Formula; Case; Theory; Mean distance from B to 4 P neighbours (for the defect's B, 64-site cell, one k-point) [Å]
InP; boron incorporated on the indium sublattice, 0 charge state, Td symmetry; RPBE at r²SCAN's lattice; 2.087